Computed values

formula; system; functional; remark; excess energy over a mechanical mixture of 0.875 perovskite SrTiO3 and 0.125 perovskite YAlO3 [meV per formula unit]
perovskite SrTiO3 with 1 Sr replaced by Y and 1 Ti by Al in a supercell of 8 formula units; single SQS, relaxed to zero stress; r²SCAN+rVV10; not checked against measurements; 104.5